DFT results

amorphous SiO$_2$ surface with an OH density of 4.1 nm⁻², Mo(CO)6 adsorbed on a full inhibitor layer of CF3COOH (bound by CF3COOH + OH* → C2O2F3* + H2O; 3.4 per nm²), cell footprint 1.45 nm²
functional: rev-vdW-DF2//r2SCAN+rVV10
remark: not checked against measurements; one patch of a glass that a learned potential made; the slab has a lower form
molecular adsorption energy (negative if bound): -0.44 eV

amorphous Al$_2$O$_3$ surface with an OH density of 7.2 nm⁻², SnCl4 adsorbed, cell footprint 1.11 nm²
functional: rev-vdW-DF2//r2SCAN+rVV10
remark: not checked against measurements; one patch of a glass that a learned potential made; the slab has a lower form
molecular adsorption energy (negative if bound): -1.24 eV

Cu(111) (clean surface), tricarbonyl(trimethylenemethane)ruthenium adsorbed on a full inhibitor layer of hexanethiol (bound by HexSH → C6H13S* + ½ H2; 6.1 per nm²), cell footprint 1.48 nm²
functional: r2SCAN+rVV10
remark: not checked against measurements
molecular adsorption energy (negative if bound): -0.32 eV

Ru(0001) (clean surface), bis(cyclopentadienyl)ruthenium adsorbed on a full inhibitor layer of bis(dimethylamino)dimethylsilane (bound by SiMe2(NMe2)2 → SiC6H17N2* + ½ H2; 1.9 per nm²), less one molecule per cell,, cell footprint 1.57 nm²
functional: optB88-vdW//r2SCAN+rVV10
remark: not checked against measurements; it binds more strongly between the inhibitors
molecular adsorption energy (negative if bound): -1.16 eV

Mo(110) (clean surface), Mo(CO)6 adsorbed on a full inhibitor layer of butyl(dimethylamino)dimethylsilane (bound by SiMe2(nBu)(NMe2) → SiC8H20N* + ½ H2; 2.0 per nm²), cell footprint 1.54 nm²
functional: rev-vdW-DF2//r2SCAN+rVV10
remark: not checked against measurements
molecular adsorption energy (negative if bound): -0.41 eV

amorphous HfO$_2$ surface with an OH density of 6.7 nm⁻², H2O adsorbed on a full inhibitor layer of chlorotrimethylsilane (bound by SiMe3Cl + H* → SiC3H9* + HCl; 2.5 per nm²), cell footprint 1.19 nm²
functional: r2SCAN+rVV10
remark: this method missed its lab check on layers' densities and losses; one patch of a glass that a learned potential made
molecular adsorption energy (negative if bound): -1.01 eV

amorphous Si$_3$N$_4$ with 4.3 NH$_2$ and 4.3 NH per 100 Å² of surface, tricarbonyl(2,3-dimethylbutadiene)ruthenium adsorbed, cell footprint 1.16 nm²
functional: ωB97M-V//r2SCAN+rVV10
remark: not checked against measurements; one patch of a glass that a learned potential made; the slab has a lower form
molecular adsorption energy (negative if bound): -0.84 eV

bare TiN(100) slab, bis(ethylcyclopentadienyl)ruthenium adsorbed on a full inhibitor layer of benzenethiol (bound by PhSH → C6H5S* + ½ H2; 2.8 per nm²), cell footprint 1.78 nm²
functional: optB88-vdW//r2SCAN+rVV10
remark: not checked against measurements
molecular adsorption energy (negative if bound): -1.00 eV

W(110) (clean surface), MoOCl4 adsorbed on a full inhibitor layer of butylphosphonic acid (bound by BuPO3H2 → PC4H10O3* + ½ H2; 5.4 per nm²), less one molecule per cell,, cell footprint 1.48 nm²
functional: r2SCAN+rVV10
remark: not checked against measurements; the adsorbed precursor is ionized, so this holds only at about one per cell; the reference layer relaxed to a lower form
molecular adsorption energy (negative if bound): -2.88 eV

amorphous TiO$_2$ surface with an OH density of 4.1 nm⁻², MoO2Cl2 adsorbed on a full inhibitor layer of 3-hexyne (bound by hexyne + H* → C6H11*; 2.7 per nm²), less one molecule per cell,, cell footprint 1.46 nm²
functional: rev-vdW-DF2//r2SCAN+rVV10
remark: not checked against measurements; includes a rearrangement of the surface; one patch of a glass that a learned potential made
molecular adsorption energy (negative if bound): -0.73 eV

bare C54-TiSi2(001), (1,3-cyclohexadiene)(p-cymene)ruthenium adsorbed, 1.57 nm² cell
functional: optB88-vdW//r2SCAN+rVV10
remark: not checked against measurements; the adsorbed molecule has a nearly broken bond; the slab has a lower form
molecular adsorption energy (negative if bound): -2.92 eV

amorphous WO3 with 4.1 OH per nm² (a model of tungsten's native oxide), H2 adsorbed, 1.46 nm² cell
functional: rev-vdW-DF2//r2SCAN+rVV10
remark: not checked against measurements; one patch of a glass that a learned potential made
molecular adsorption energy (negative if bound): -0.09 eV

hydroxylated m-ZrO$_2$($\bar{1}$11) with 4.5 × 10¹⁴ bridging OH/cm², Mo(C6H6)2 adsorbed, cell footprint 1.33 nm²
functional: optB88-vdW//r2SCAN+rVV10
remark: not checked against measurements; a structure isn't fully relaxed
molecular adsorption energy (negative if bound): -0.94 eV